Calculated properties

formula & system & method & remark & largest Δd(O-H) on adsorption [angstrom] \\
\hline
CF3COOH adsorbed on bare α-Al2O3(0001) & coverage 0.73 per nm², intact & r2SCAN+rVV10 & at best metastable, as a reacted form is lower in r2SCAN+rVV10; a bond of the surface opens & 0.030 \\